Task: estimate the DFT (PBEsol) result for Ni₃Sn₄ (C2/m) (at 15 GPa).
Answer: density of electronic states g(E) within roughly 0.2 eV on either side of the Fermi level 0.352 states/eV per atom

Task: estimate the HSE06+D3 result for SnCl₃Br (Pmn2₁).
Answer: longest Cl bond length in the first coordination shell 2.295 angstrom

Q: What does DFT (PBEsol) give for CaZn₃Ga (I4mm)?
A: The stiffness matrix element C33 is 100.4 GPa, the stiffness matrix element C44 is 31.12 GPa, the direction-averaged Drude plasma frequency is 6.739 eV, the intraband plasma energy for polarisation parallel to the basal plane is 6.535 eV, the Drude plasma energy ħω_p along the c axis is 7.129 eV and the direction-averaged ρλ is 9.912 10⁻¹⁶ Ω m².

Task: estimate the hybrid DFT (HSE06) result for Cd₃Zn₃S₂Te₄ (Cm) (+1.5% biaxial strain in the (001) plane, other dimensions held).
Answer: softest optical mode frequency at q = 0 (negative if unstable) 29.45 cm^-1